Calculated properties

SiO$_{2}$(101) (α-cristobalite, 4.9 single silanols/nm²), reaction O-Si(OEt)3* + H → O-Si(OEt)2(OCHMe)* + H2 (hydrogen abstraction by a radical; following O-H* + Si(OEt)4 → O-Si(OEt)3* + EtOH; the grafted Si is bonded to one O of the surface), periodic cell with a 1.63 nm² cross section; RPBE//r²SCAN+rVV10 (remark: not checked against measurements); activation barrier (from the adsorbed state): 0.09 eV; transition-state energy (relative to the separated reactants): 0.15 eV; reverse barrier (from the adsorbed products): 0.53 eV; overall barrier (largest rise from any state to a later one, desorption included): 0.15 eV
Si(111), with one F on each top Si atom, etch step (*Si)3SiF + HF(g) → (*Si)2SiF2 + *SiH (HF breaking the Si-Si back bond), 1.15 nm² cell; rev-vdW-DF2//r²SCAN+rVV10 (remark: r2SCAN+rVV10 missed its lab check on barriers); activation barrier (from the adsorbed state): 1.56 eV; transition-state energy (relative to the separated reactants): 1.47 eV; reverse barrier: 1.87 eV; overall barrier (largest rise from any state to a later one): 1.56 eV